Simulation summary

Fe1 Pd1 Pt2 in P4/mmm, #123 / PET-OMat-S (machine-learned potential) (remark: not the ground state) / lowest optical phonon frequency at Γ (imaginary shown as negative): 71.14 cm^-1
Na3Br2Cl in Cmcm / LDA / calculated minimum direct band gap: 3.966 eV
C1 In2 Mg6 in P4/mmm, #123 / HSE06 / lowest optical phonon frequency at Γ (imaginary shown as negative): 78.91 cm^-1
Ge1 Y1 in P2₁/m, #11 / GAM / average volume per atom: 23.0 Å^3/atom
Cu2 P1 S8 Sb1 in C2, #5 / rVV10 / B_0: 20 GPa
Cu3 Sc3 Se8 Si1 in P-4, #81, (001) in-plane biaxial strain of -2.4% / HSE06 / calculated minimum direct band gap: 2.580 eV / elastic strain energy: 2.719 meV atom⁻¹ / mean in-plane normal stress in the tension-positive convention: -0.731 GPa
Ir2 Ni1 Ta1 in P4/mmm, #123 / LDA / density of states N(E) averaged over approximately E_F ± 0.2 eV: 0.776 states/eV per atom / mean Fermi speed: 3.020 10⁵ m/s
Ga3Al2N3As2 in R3m / HSE06 / calculated energy band gap: 0.00 eV